Calculated properties

crystal & space group & functional & remark & result \\
\hline
HfSeS & P2/m & rVV10 & - & frequency of the highest optical mode at Γ in the computed cell 299.9 cm^-1; mixing enthalpy with respect to P$\bar{3}$m1 HfS$_{2}$ and P$\bar{3}$m1 HfSe$_{2}$ 3.484 meV/atom \\
Hg2Ga2O5 & R3m & r2SCAN & - & V/N 12.8 Å3/atom \\
ordered Cd$_{0.2}$Hg$_{0.4}$Zn$_{0.4}$Se & R3m & Stillinger-Weber (force field) & - & lowest optical-branch frequency at the BZ center (negative for an imaginary mode) 29.97 cm^-1 \\
ordered Cd$_{0.8}$Zn$_{0.2}$Te & I$\bar{4}$m2 & LC-ωPBE & - & V/N 32.2 Å3/atom \\
LuSc2S4 & C2/m & PET-OMat-S (machine-learned potential) & - & V/N 21.1 Å3/atom \\
Rh2Zn4GeSi & P-6m2 & AM05 & doubtful: it includes the strain energy of another functional's geometry & formation energy -0.37 eV/atom \\
Cu$_{2}$AuSbSe$_{4}$ & I$\bar{4}$2m & PBEsol & - & C$_{33}$ 81.20 GPa; C$_{44}$ 24.06 GPa; frequency of the highest optical mode at Γ in the computed cell 201.8 cm^-1; Voigt-Reuss-Hill Poisson ratio ν$_{VRH}$ 0.384; longitudinal acoustic velocity (polycrystalline average) 3.667 km/s; S-wave velocity of the polycrystalline material 1.591 km/s \\
Cs$_{2}$HgClBr$_{3}$ & Immm & LDA & - & compression modulus 23 GPa \\